DFT results

Ag₂MgGeS₄ [I4̄2m], temperature: 900, bands: hse06, carriers: holes, doping: 19
functional: phonons at Γ and the response to a field (r2SCAN)
total (electronic + ionic) dielectric constant passed to AMSET: 8.2
effective polar-optical-phonon (POP) energy: 39 meV

YIrH₆ [F4̄3m]
functional: r2SCAN
net magnetization: 0.0 μ_B/atom